Computed values

A neutral vacant magnesium site (next to 10 Mg and 2 Sn) in hexagonal Mg14SnY (P-6m2, hexagonal) (32-atom host supercell) was studied in AM05, where its DOS near EF (about ±0.4 eV) equals 0.533 states/eV per atom.

Nb substituting for Ti in TiSe2 (C2/m) (1 in 12) was studied in HSE06+D3(BJ), where its DOS near EF (about ±0.4 eV) equals 0.235 states/eV per atom.

Within MS2, neutral cobalt on the rhodium site (site 2 of 2) in tetragonal Al4CoRh2 (P4/mmm, tetragonal) (28-atom host supercell) is found to have a DOS near EF (about ±0.4 eV) of 0.439 states/eV per atom.

perovskite strontium ferrate(IV) was studied in PBEsol (remark: doubtful), where its DOS near EF (about ±0.4 eV) equals 0.260 states/eV per atom and its spin polarization around the Fermi energy equals -33.35 %.

Within AM05, cubic Ir4Sn7Zn (Fd-3m, cubic) (distant pair) (remark: doubtful) is found to have a DOS near EF (about ±0.4 eV) of 0.531 states/eV per atom.

Within HSE06, monoclinic PSc3Te (P21/m, monoclinic) is found to have a DOS near EF (about ±0.4 eV) of 0.552 states/eV per atom.

Cr substituting for Mn in MnFe7 (I4/mmm) (1 in 4) was studied in PBEsol (remark: doubtful), where its DOS near EF (about ±0.4 eV) equals 0.977 states/eV per atom, its spin polarization around the Fermi energy equals 33.04 %, its total spin moment per cell equals 60.77 μ_B and its maximum local spin moment equals 2.381 μ_B.

A neutral vacant carbon site (next to 3 Al and 3 Ti) in rhombohedral Al4C6Ti3 (R-3m, rhombohedral) (52-atom host supercell) was studied in PBEsol, where its DOS near EF (about ±0.4 eV) equals 0.193 states/eV per atom.

Within r2SCAN+rVV10, nickel at the cobalt position (next to 6 Co and 8 Mn) in tetragonal Co5GaMn4 (P4/mmm, tetragonal) (site fraction 1/20) is found to have a DOS near EF (about ±0.4 eV) of 0.725 states/eV per atom, a spin polarization around the Fermi energy of 47.26 %, a total spin moment per cell of 69.03 μ_B and a maximum local spin moment of 3.222 μ_B.

Within r²SCAN, a neutral vacant zinc site (14-fold site) in monoclinic Co4HfZn8 (C2/m, monoclinic) (26-atom host supercell) is found to have a DOS near EF (about ±0.4 eV) of 0.462 states/eV per atom, a spin polarization around the Fermi energy of -15.59 %, a total spin moment per cell of 11.01 μ_B and a maximum local spin moment of 1.553 μ_B.

A neutral vacant copper site in cubic AgCu4Gd (F-43m, cubic) (24-atom host supercell) was studied in HSE12s, where its DOS near EF (about ±0.4 eV) equals 0.351 states/eV per atom, its spin polarization around the Fermi energy equals -13.44 %, its total spin moment per cell equals 30.04 μ_B and its maximum local spin moment equals 7.189 μ_B.

Within r²SCAN, a neutral Co-on-Ti antisite (site 2 of 2) in Ti2Co2Ni2GaAl (P-4m2) (32-atom cell) is found to have a DOS near EF (about ±0.4 eV) of 0.440 states/eV per atom, a spin polarization around the Fermi energy of 9.71 % and a maximum local spin moment of 2.050 μ_B.

A neutral B interstitial in PdCu4 (C2/m) (30-atom cell) was studied in HSE06, where its DOS near EF (about ±0.4 eV) equals 0.242 states/eV per atom.

Within PBEsol, neutral indium on the silver site (site 3 of 4) in tetragonal Ag9In2Zn (P4/mmm, tetragonal) (24-atom host supercell) is found to have a DOS near EF (about ±0.4 eV) of 0.269 states/eV per atom.

Within HSE06, rhombohedral BiPd2Sr (R-3m, rhombohedral) (remark: doubtful) is found to have a DOS near EF (about ±0.4 eV) of 0.365 states/eV per atom.

A neutral vacant lanthanum site (14-fold site) in tetragonal Ga2La5Sn (I4/mcm, tetragonal) (32-atom host supercell) was studied in HSE06, where its DOS near EF (about ±0.4 eV) equals 0.787 states/eV per atom.

Chlorine at the carbon position in hexagonal C2GaGeHf4 (P-6m2, hexagonal) (site fraction 1/8) was studied in r²SCAN, where its DOS near EF (about ±0.4 eV) equals 0.339 states/eV per atom.

Within PBEsol+SOC, Pt substituting for Co (site 3 of 5) in Co5Pd4Ni (P3m1) (20% Pt) is found to have a DOS near EF (about ±0.4 eV) of 1.135 states/eV per atom, a total spin moment per cell of 9.583 μ_B, a maximum local spin moment of 1.974 μ_B and a maximum magnitude of the site-projected orbital moment of 0.110 μ_B.

Tungsten at the platinum position in L12 Cu3Pt (site fraction 1/8) was studied in HSE06, where its DOS near EF (about ±0.4 eV) equals 0.306 states/eV per atom.

Gallium at the silicon position (next to 5 Ni, 2 Pd and 2 Pt) in monoclinic Ni5Pd2PtSi4 (Pm, monoclinic) (site fraction 1/8) was studied in PBEsol, where its DOS near EF (about ±0.4 eV) equals 0.328 states/eV per atom.

Within LDA, zinc at the cobalt position (site 1 of 2) in G-phase Al16Co7Ti6 (site fraction 1/7) is found to have a DOS near EF (about ±0.4 eV) of 0.556 states/eV per atom.

Within r²SCAN, antimony at the molybdenum position in hexagonal CMoNNb (P-6m2, hexagonal) (site fraction 1/8) is found to have a DOS near EF (about ±0.4 eV) of 0.407 states/eV per atom.

Within MS-B86bl, Nb substituting for W in Hf2W2C3Si (P63/mmc) (25% Nb) is found to have a DOS near EF (about ±0.4 eV) of 0.331 states/eV per atom.

A neutral vacant carbon site (next to 3 Hf and 3 V) in trigonal Al2C2HfV3 (P3m1, trigonal) (32-atom host supercell) was studied in SCAN+rVV10, where its DOS near EF (about ±0.4 eV) equals 0.583 states/eV per atom.

Chlorine at the selenium position in a sheet of ordered PdTeSe0.5S0.5 (site fraction 1/4) was studied in rVV10, where its DOS near EF (about ±0.4 eV) equals 0.519 states/eV per atom.

Within r²SCAN, platinum at the rhodium position (next to 6 Lu and 3 Sn) in trigonal LuRhSn (P31m, trigonal) (site fraction 1/9) is found to have a DOS near EF (about ±0.4 eV) of 0.476 states/eV per atom.

Within HSE06, P substituting for N (4-fold site) in Hf4N5 (I4/m) (1 in 20) is found to have a DOS near EF (about ±0.4 eV) of 0.161 states/eV per atom.

Gallium at the tin position (site 2 of 3) in orthorhombic Cu3La2PdSn4 (C222, orthorhombic) (site fraction 1/12) was studied in HSE06, where its DOS near EF (about ±0.4 eV) equals 0.361 states/eV per atom.

A neutral Cr vacancy in CrFeIr2 (Pmm2) (32-atom cell) was studied in PBEsol (remark: doubtful: the cells may be in different spin or electronic states, so their differences needn't come from the stated change), where its DOS near EF (about ±0.4 eV) equals 0.934 states/eV per atom.

Aluminum at the nickel position (14-fold site) in hexagonal dinickel germanide (P63/mmc, hexagonal) (8.33% Al-doped) was studied in HSE06, where its DOS near EF (about ±0.4 eV) equals 0.295 states/eV per atom.

orthorhombic Ni17Si (Amm2, orthorhombic) (pair in the close arrangement) was studied in r²SCAN, where its DOS near EF (about ±0.4 eV) equals 1.282 states/eV per atom, its spin polarization around the Fermi energy equals -71.63 %, its total spin moment per cell equals 20.6 μ_B and its maximum local spin moment equals 0.718 μ_B.

Oxygen at the nitrogen position (site 3 of 3) in hexagonal ordered W0.2Mo0.8N (P-6m2, hexagonal) (site fraction 1/20) was studied in HSE06, where its DOS near EF (about ±0.4 eV) equals 0.393 states/eV per atom.